{"formula": "AlB₂N₃", "sg": "No. 155", "case": "at 2 GPa", "xc": "r²SCAN+rVV10", "harmonic average of the effective mass of holes over crystal directions [mₑ]": 0.855}